Simulation summary

Compound & Symmetry & System & Functional & Remark & Result \\
\hline
gas-phase dissociation SiH2(NsBu2) → SiH2 + NsBu2 & - & - & r2SCAN-D4//ωB97X-D3(BJ) & not checked against measurements & ΔE$_{diss}$(0 K) 2.97 eV \\
Si$_{2}$N$_{2}$O & - & N recoil, sinoite lattice with c < b < a, 3-fold Si-coordinated site, cell size 200 atoms, temperature 0 K, [0.34 0.45 -1] knock-on, 51° off the vector to a bonded neighbour, Si atom 1.1 Å ahead with a lateral offset of 1.3 Å & r2SCAN molecular dynamics & - & greatest distance of the primary recoil atom from its original site for an initial kinetic energy of 11.9 eV 1.54 Å; greatest distance of the primary recoil atom from its original site for an initial kinetic energy of 14.3 eV 1.82 Å; greatest distance of the primary recoil atom from its original site for an initial kinetic energy of 15.7 eV 2.06 Å; greatest distance of the primary recoil atom from its original site for an initial kinetic energy of 17.2 eV 3.94 Å \\
In-Zn-O in the amorphous phase (In:Zn at. ratio 1:1) & - & O atom (bonded to 1 In and 3 Zn; 3.25 Å from the defect) at an O vacancy holding one H (charge +1; as H on metal; the missing O was bonded to 1 In and 3 Zn; nearest metals Zn at 1.9 Å, Zn at 2.0 Å, Zn at 2.2 Å, In at 2.4 Å and Zn at 3.0 Å) & DFT-r2SCAN & such values missed their lab check; a learned potential made the glass & ¹⁷O quadrupole coupling C_Q (eQV_zz/h) -2.25 MHz; quadrupolar asymmetry parameter η$_{Q}$ 0.84 \\
solid Cu(C9H15N2)2 (C9H15N2 has SMILES CCN=C(C)C=C1CCC[N-]1) & - & molecular crystal, space group C2/c, 2 formula units per primitive cell & rev-vdW-DF2 & this method missed its lab check on differences between like compounds & zero-point contribution to ΔH$_{sub}$ -3.2 kJ mol⁻¹ \\
InGaZnO$_{4}$ (amorphous, low density, 5.53 g/cm³) & - & O atom (bonded to 3 Ga; 2.75 Å from the defect) at an O vacancy (charge +2; the missing O was bonded to 2 Ga and 2 Zn; nearest metals Zn at 2.1 Å, Ga at 2.3 Å, Ga at 2.4 Å, Zn at 2.4 Å and Ga at 2.9 Å) & DFT-r2SCAN & not checked against measurements; a learned potential made the glass; without the cell's charged background, about 0.2 eV higher per unit of positive charge; with the core hole its sign may differ & O 1s binding energy shift without final-state effects, relative to the O average in the defect-free film 1.19 eV; initial-state chemical shift of the O 1s XPS binding energy from the same atom's defect-free value 0.76 eV \\
Sr-doped polar orthorhombic ZrO$_{2}$ (Pca2₁) with Sr on 6.25% of cation sites and charge-compensating vacancies on 3.12% of O sites & - & film orientation (111), biaxial strain -2%, alloy model: one Zr$_{30}$Sr$_{2}$O$_{62}$ SQS, domain state: single, tensor axes: 1 = long axis, 3 = P direction from the fluorite reference & DFT-r2SCAN & not checked against measurements; functionals disagree widely & d$_{33}$,f along the film normal -6.52 pm/V \\
LiBi & #123 & - & r2SCAN + Boltzmann transport with electron-phonon scattering & this method missed its lab check & a-axis phonon-limited resistivity at 295 K 9.63 μΩ-cm; c-axis phonon-limited resistivity at 295 K 24.6 μΩ-cm; phonon-limited electrical resistivity at 295 K from the direction-averaged conductivity 12.1 μΩ-cm; carrier mean free path of the electrons at 295 K, as the ρλ product over the electron-phonon resistivity 8.11 nm \\
bare (110) face of molybdenum & - & reaction MoO2Cl2 → MoO2Cl* + Cl* at a full inhibitor layer of pyrrole (bound by pyrrole → C4H4N* + ½ H2; 4.6 per nm²), surface cell area 1.54 nm² & rev-vdW-DF2//r2SCAN+rVV10 & not checked against measurements; other bonds change too; the inhibitors move aside, over an unknown barrier & reaction energy before product desorption, relative to the separated reactants -1.16 eV \\
SiH3N(C(CH3)(NCH3))(CH3) adsorbed on Ru/Si-terminated CsCl-type RuSi(110) & - & - & r2SCAN+rVV10//rev-vdW-DF2 & the same calculation in rev-vdW-DF2 missed its lab check; some starts fell apart, so it may be short-lived & surface binding energy of the adsorbate, E$_{b}$ (negative if bound) -2.50 eV; formation energy relative to CH$_{4}$(g), NH$_{3}$(g), SiH$_{4}$(g) and H$_{2}$(g) 2.37 eV \\
NbB$_{2}$ & #191 & vacancy-assisted Co migration, substitutional on the Nb site, paired with V_Nb & optB86b-vdW on r2SCAN geometries & not checked against measurements; an upper bound; a lower path may be missing; activation energies built on it missed their lab check & in-plane migration barrier, (001) plane 4.64 eV; E$_{m}$ (3D), upper bound 6.69 eV; E$_{saddle}$,max (solute hops) − E$_{min}$ (solute–vacancy pair) 1.28 eV \\
bare (0001) face of ruthenium & - & reaction [C4H10O3P]H* + Hf(NEtMe)4 → [C4H10O3P]Hf(NEtMe)3* + HNEtMe (Hf(NEtMe)4 = tetrakis(ethylmethylamido)hafnium) at a full inhibitor layer of butylphosphonic acid (bound by BuPO3H2 → PC4H10O3* + ½ H2; 5.7 per nm²), less one molecule per cell,, supercell area 1.57 nm², p$_{gas}$ = 10 Pa & transition-state theory on rev-vdW-DF2//r2SCAN+rVV10 & not checked against measurements; a higher saddle may lie on the way; from a constrained structure, not a true saddle; the reference layer relaxed to a lower form; with estimated vibrations & Arrhenius activation energy for reaction from the adsorbed state (250 °C) 2.07 eV; log10 of the forward rate constant from the adsorbed state (s⁻¹) at 250 °C -10.2; log10 of the probability of reaction per gas-surface collision at 250 °C -25.8 \\
transition state of the gas-phase ligand exchange Pt(MeCp)(CH3)3 + BH3 → PtH(MeCp)(CH3)2 + BH2CH3 & - & singlet reaction channel & ωB97X-D3(BJ) & - & forming B–C bond length 2.19 Å; MBO(B···C) for the bond being formed 0.29 \\